DFT results

CH3(a) → CH2(a) + H(a) on the Al-terminated (100) face of RuAl was studied in harmonic transition-state theory on RPBE//rev-vdW-DF2, where its decadic logarithm of the forward rate coefficient in s⁻¹ at 200 °C equals -8.6, its decadic logarithm of the forward rate coefficient in s⁻¹ at 300 °C equals -5.1, its decadic logarithm of the forward rate coefficient in s⁻¹ at 400 °C equals -2.5 and its log10 of the reverse rate constant in s⁻¹ at 300 °C, per site at unit coverages equals 2.3.
Within r²SCAN+rVV10, one CO2 molecule in P2O5-SiO2 glass with an atomic ratio Si:P of 8:1 (model composition Si32P4O74) (saddle point at a single cell's diffusion bottleneck, whose center is 2.02 Å from the closest atom of the guest-free glass, closest contact d(C–O) = 2.46 Å) (remark: the glass is a bond-switching model; bonds of the glass change; what the saddle joins is unconfirmed; the barrier is only a lower bound for its path) is found to have a harmonic wavenumber ν̃ of the 7th highest guest mode in a rigid glass matrix of 160 cm⁻¹ and a harmonic wavenumber ν̃ of the 8th highest guest mode in a rigid glass matrix of 150 cm⁻¹.
The O atom (of those within 4 Å) whose 1s level changes most at an O vacancy (charge 0) in amorphous In-Ga-Zn-O (In:Ga:Zn = 2:1:2) was studied in r²SCAN with a full core hole (remark: such values missed their lab check; a learned potential made the glass; some sites may ionize in a larger cell), where its shift of the intensity-weighted mean energy of the oxygen K-edge absorption from the same atom's defect-free value, averaged across 16 sites equals -0.02 eV, its minimum signed shift among 16 sites of the O K-edge NEXAFS centroid from that of the same atom in the defect-free cell equals -0.33 eV, its shift in the centre of gravity of the O K-edge absorption with respect to the same atom in the absence of the defect, maximum across 16 sites equals 0.20 eV, its site-to-site variation in the centroid shift of the oxygen K-edge absorption spectrum (1σ, 16 sites) equals 0.14 eV, its first-moment (centroid) shift ΔE of the O K-edge absorption versus the same atom in the defect-free host, mean for the 4 sites coordinated to 2 Ga and 1 Zn equals 0.03 eV and its first-moment (centroid) shift ΔE of the O K-edge absorption versus the same atom in the defect-free host, mean for the 4 sites coordinated to 2 In and 2 Zn equals -0.05 eV.
Within DFT (r2SCAN), a Ga atom (neighbours O at 1.78, 1.84 and 1.88 Å; nearest metal Ga at 2.61 Å; 2.3 Å from the defect) at an O vacancy holding one H (charge 0; as H on metal; the missing O was bonded to 3 Ga; nearest metals Ga at 1.8 Å, Ga at 1.9 Å, Ga at 2.3 Å, Zn at 3.1 Å and Zn at 3.2 Å) in amorphous Ga-Zn oxide (Ga:Zn = 1:1) (remark: not checked against measurements; a learned potential made the glass; this method's Ga and In couplings were 30 to 70% too small in two measured radicals; the isotropic part lacks core polarization; this form is never the stable one in HSE06) is found to have an isotropic ⁶⁹Ga hyperfine interaction A_iso of 668 MHz, a ⁶⁹Ga hyperfine tensor principal component with the smallest absolute value of 613 MHz, an intermediate-magnitude principal value of the ⁶⁹Ga hyperfine tensor of 621 MHz and a principal ⁶⁹Ga hyperfine coupling constant of largest magnitude of 770 MHz.
L12 Al3Lu in Pm-3m (r2SCAN-optimized geometry) was studied in LAK, where its average Fermi velocity equals 10.8 ×10⁵ m/s.
SiH2I2 on the bare molybdenum (110) surface (coverage 0.89 per nm², reacted: split into Si (on Mo), 2 × H (on Mo) and 2 × I (on Mo), 2 Si-H and 2 I-Si bonds opened) was studied in r²SCAN+rVV10 (remark: this method missed its lab check), where its reaction energy for chemisorption from the gas, with reaction at the surface (negative = exothermic) equals -7.30 eV.
Within scalar-relativistic Hartree-Fock, an isolated neutral Cu–Pt atom pair (state: lowest found, energy reference: free atoms) (remark: not checked against measurements) is found to have an interaction potential at an internuclear distance of 0.8 Å of 446.3 eV and an interaction potential at an internuclear distance of 0.9 Å of 267.8 eV.
Within ωB97M-V/SMD//B3LYP-D4, the sixth transition state in the aqueous cleavage of the Si-N bond of Si(NH2)2F-NHSiH3 (a cluster model of silicon nitride) by F⁻ (6 further explicit waters, etchant at 1 mol/L, associative path; at this point: H transfer) is found to have a WBI(Si–N_leaving) of 0.61, an IAO partial charge of the central Si of 1.81 e and a charge of the departing N atom in the intrinsic atomic orbital basis of -1.17 e.
A free-standing 2.96 nm thick (101) film of MoSi2 in I4/mmm (30 atomic layers, both faces Si-terminated and cut 0.99 Å above the next Mo layer, 300 K, current along [010], by projection on atomic spheres) was studied in DFT (r2SCAN), where its proportion of the total ballistic conductance G_bal in atomic plane 1 from the top (a plane of silicon) equals 3.6 %, its proportion of the total ballistic conductance G_bal in atomic plane 2 from the top (a plane of molybdenum) equals 22.4 %, its proportion of the total ballistic conductance G_bal in atomic plane 3 from the top (a plane of silicon) equals 0.9 %, its proportion of the total ballistic conductance G_bal in atomic plane 4 from the top (a plane of silicon) equals 0.9 %, its proportion of the total ballistic conductance G_bal in atomic plane 5 from the top (a plane of molybdenum) equals 9.8 % and its proportion of the total ballistic conductance G_bal in atomic plane 6 from the top (a plane of silicon) equals 0.5 %.
Within DFT (r2SCAN), an O vacancy near the interface of SiO2 on Si3N4 (a-SiO2 side, 5.1 Å from interface 1, site with 2 Si nearest neighbors) (remark: one site in one model; a metastable level in HSE06; includes a wider rearrangement of the stack; not converged with the cell's size; the same calculation in HSE06 missed its lab check) is found to have a (+2/+1) charge transition level above the a-Si3N4 VBM of 0.31 eV.
the reaction COH* → CO* + H* on Ru(10-11) was studied in harmonic transition-state theory on optB88-vdW//rev-vdW-DF2 (remark: the same calculation in rev-vdW-DF2 missed its lab check on barriers), where its decadic logarithm of the forward rate coefficient in s⁻¹ at 200 °C equals 4.2, its decadic logarithm of the forward rate coefficient in s⁻¹ at 300 °C equals 5.8, its decadic logarithm of the forward rate coefficient in s⁻¹ at 400 °C equals 6.9 and its log10 of the reverse rate constant in s⁻¹ at 300 °C, per site at unit coverages equals -0.5.
Bis(tert-butylimido)bis(dimethylamido)molybdenum adsorbed on a full inhibitor layer of aniline (bound by aniline + OH* → C6H6N* + H2O; 4.5 per nm²), less one molecule per cell, on amorphous Al2O3 with 7.2×10¹⁴ OH/cm² (simulation cell cross-section 1.11 nm²) was studied in optB88-vdW//r²SCAN+rVV10 (remark: not checked against measurements; crowded by its periodic images; one patch of a glass that a learned potential made; the slab has a lower form), where its molecular adsorption energy, E(surface + molecule) − E(surface) − E(molecule) equals -1.14 eV.